HSE06 gives tetragonal potassium aluminium hydride (space group P4/nbm) a net magnetic moment of 0.00 μB per atom.
r²SCAN+rVV10 predicts that monoclinic Ra$_5$O$_3$F$_6$ (space group Cm) has an energy above competing phases of 28 meV/atom.